Computed values

GaAs (111)A (clean, 2x2 reconstruction), reaction AsH3(g) → AsH2* + H* (dissociative adsorption; AsH2 goes to the Ga atom and H to the As atom) at two bonded surface atoms (bare Ga and bare As), 1.66 nm² cell by r²SCAN+rVV10 => length of the new As-Ga bond in the product 2.44 Å, length of the new H-As bond in the product 1.51 Å